* trigonal NaBa3Ta2O9 [#164], neutral V_Ba (site 1 of 2), vs. pure elements, 30 atoms/cell: PBEsol+SOC (remark: doubtful: a reported test of magnetic order or of stability may not show what is said of it) defect formation enthalpy ΔHf 8.27 eV